DFT results

LDA gives a sheet of PtTa2S4Se2 (space group C2/m) (1-layer slab) a DOS near EF (about ±0.2 eV) of 0.175 states/eV per atom. PBEsol predicts that a (100) film of PdZrSb2 (thickness t ≈ 8 Å (ordered-cell indices)) has a DOS near EF (about ±0.2 eV) of 0.690 states/eV per atom. rVV10 gives HfTaSe2Te2 (space group Cm) a DOS near EF (about ±0.2 eV) of 0.494 states/eV per atom, an arithmetic mean of the Voigt and Reuss shear moduli of 22.47 GPa, a Hill-averaged Young's modulus of 55.77 GPa and a Poisson's ratio from the Hill-averaged bulk and shear moduli of 0.241. LDA predicts that Sc4GaC2Bi (space group P-6m2) has a DOS near EF (about ±0.2 eV) of 0.377 states/eV per atom. r²SCAN+D3(BJ)-ATM gives ordered Mg0.8Zn0.2In (space group P-1) (remark: doubtful) a DOS near EF (about ±0.2 eV) of 0.336 states/eV per atom. SG4 gives the (010) surface of Ba2PtSi (space group Amm2) (5.0 Å film) a DOS near EF (about ±0.2 eV) of 0.677 states/eV per atom. PBEsol gives PtCoGe (space group P3m1) a DOS near EF (about ±0.2 eV) of 0.724 states/eV per atom, a DOS spin polarization near EF of -14.07 %, an arithmetic mean of the Voigt and Reuss shear moduli of 40.45 GPa, a Hill-averaged Young's modulus of 112.2 GPa, an elastic modulus C11 of 303.3 GPa and an elastic modulus C12 of 211.8 GPa. MS0 predicts that Ag2AsSe3 (space group Imm2) has a DOS near EF (about ±0.2 eV) of 0.423 states/eV per atom. r2SCAN predicts that the (10-11) surface of Nb2V3Mo2 (space group R-3m) (7.5 Å film) has a DOS near EF (about ±0.2 eV) of 1.002 states/eV per atom. r2SCAN gives Y5RuIr4 (space group P4/mmm) (remark: doubtful) a DOS near EF (about ±0.2 eV) of 0.477 states/eV per atom. PBEsol gives Zr3RhGa5 (space group P-62m) a DOS near EF (about ±0.2 eV) of 0.385 states/eV per atom, an arithmetic mean of the Voigt and Reuss shear moduli of 75.18 GPa, a Hill-averaged Young's modulus of 191.1 GPa, an elastic modulus C11 of 213.8 GPa, an elastic modulus C12 of 92.30 GPa and an elastic modulus C13 of 105.3 GPa. HSE12s gives the (010) surface of Pd5Au (space group C2/m) (16.6 Å film) (remark: doubtful) a DOS near EF (about ±0.2 eV) of 1.251 states/eV per atom.